Computed values

## hydroxylated α-cristobalite SiO2(101) (single silanols, 4.9 OH/nm²), band of the rock of CH3 bonded to N (the 2nd highest in wavenumber of 3 such; 3 modes per cell) at the reacting site after the step La-O-H* + Hf(NMe2)4 → La-O-Hf(NMe2)3* + HNMe2 (earlier: LaCp3 binds at O-H and loses Cp as CpH, then H2O replaces the grafted group's Cp with OH, releasing CpH (twice)), 1.6 nm² surface cell
rev-vdW-DF2 results
remark: not checked against measurements; other bonds also changed, which the equation doesn't show; the product may have lower forms
IR band intensity per simulation cell (electric field along the surface normal): 4.0 km/mol